Calculated properties

At the transition-state theory on optB88-vdW//r²SCAN+rVV10 level, MoCl5 adsorbed on (101) face of α-cristobalite (SiO2) bearing 4.9 single silanol groups per square nanometer (cell footprint 1.63 nm²) (remark: not checked against measurements; includes a surface proton's move) shows an Arrhenius E_a for molecular desorption at 250 °C of 1.05 eV, a 150 °C rate constant for desorption as the intact molecule, as log10(k/s⁻¹) of 6.2, a 250 °C rate constant for desorption as the intact molecule, as log10(k/s⁻¹) of 8.6, a 350 °C rate constant for desorption as the intact molecule, as log10(k/s⁻¹) of 10.2 and a 450 °C rate constant for desorption as the intact molecule, as log10(k/s⁻¹) of 11.4.